Simulation summary

Tl₂BiTe₃ in Immm, (105) surface by RPBE → work function 4.73 eV
LaRh3 in P63/mmc, (10-12) surface by r2SCAN meta-GGA → work function 3.37 eV
Ti5Sn4 in P63/mcm, (0001) surface by r2SCAN meta-GGA → work function 3.86 eV
Ti₄VSi₃ in I4/mcm, (411) surface by r2SCAN meta-GGA → work function 3.99 eV
Ca2Pd3 in Cmce, (131) surface by r2SCAN meta-GGA → work function 3.28 eV
Gd₂Ni₂Zn in P4/mbm, (210) surface by r2SCAN meta-GGA → work function 3.34 eV
Sc₅Te₄ in I4/m, (210) surface by r2SCAN meta-GGA → work function 3.19 eV
Sc₂C in P3̄m1, (011̄3) surface by r2SCAN meta-GGA → work function 3.13 eV
Fe2Ir3 in R-3m, (0001) surface by r2SCAN meta-GGA → work function 5.32 eV
Mg₂AgAl in Cmcm, (112) surface by r2SCAN meta-GGA → work function 3.95 eV
Ca₃Pd₂Ga₉ in Immm, (012) surface by r2SCAN+rVV10 → work function 3.68 eV
Fe4Co5Ge in C2/m, (510) surface by r2SCAN meta-GGA → work function 4.84 eV
Co2PdTa4Se12 in C2/m, (20-1) surface, no spin by r2SCAN+rVV10 → work function 5.29 eV
half-Heusler YPdBi in F-43m, (100) surface by r2SCAN meta-GGA → work function 3.52 eV
Bi₃TeS₆ in P2₁/m, (201̄) surface by DFT-LDA → work function 5.35 eV
Pd₂AuHg in Fm3̄m, (331) surface by r2SCAN meta-GGA → work function 4.77 eV
Sc₃Rh₄Zn in R3̄m, (112̄3) surface by r2SCAN meta-GGA → work function 3.79 eV
Cu5Si in P-62m, (10-10) surface by r2SCAN+rVV10 → work function 4.76 eV
TiMoTc₂ in Fm3̄m, (331) surface by r2SCAN+rVV10 → work function 4.27 eV
A15 Mo₃Pt, (310) surface by r2SCAN meta-GGA → work function 4.44 eV
La₃AgSn₃ in C2/m, (201̄) surface by r2SCAN meta-GGA → work function 2.74 eV
Ni₇PtSi₈ in P1̄, (201̄) surface, nonmagnetic calculation by r2SCAN+rVV10 → work function 5.02 eV
Heusler Au₂ZrIn in Fm3̄m, (211) surface by r2SCAN+rVV10 → work function 4.17 eV
HfCr₂ in Fd3̄m, (311) surface, nonmagnetic calculation by r2SCAN meta-GGA → work function 3.81 eV
HfNi₆Si₄ in R3̄m, (112̄6) surface, nonmagnetic calculation by DFT (PBEsol) → work function 4.63 eV
Sr₃Mg₂In₉ in Immm, (031) surface by r2SCAN meta-GGA → work function 3.42 eV
Sc₂OsZn in Fm3̄m, (311) surface by r2SCAN meta-GGA → work function 3.54 eV
Ni₂Ga₃Ge in R3m, (112̄0) surface, nonmagnetic calculation by r2SCAN meta-GGA → work function 4.66 eV
Y₂Ru in I4/mcm, (310) surface by r2SCAN meta-GGA → work function 2.88 eV
Ni₂InGe in P2₁/m, (101) surface, nonmagnetic calculation by r2SCAN meta-GGA → work function 4.22 eV
Sc₁₇HfB₃₆ in R3̄m, (101̄4) surface by r2SCAN meta-GGA → work function 3.90 eV
Mn₂Pd₇Sn₃ in P3̄m1, (0001) surface by r2SCAN meta-GGA → work function 4.42 eV